Computed values

According to rev-vdW-DF2, the reaction CH3NH* → CH3N* + H* on Mo/N-terminated β-Mo2N(001) has a N-H bond length in the transition state (breaking bond) of 1.34 Å, a magnitude of the imaginary vibrational wavenumber at the saddle point, slab kept rigid of 988 1/cm, a q_ads(TS), net Bader charge of -0.74 e and a ZPE correction to the forward barrier of -0.16 eV.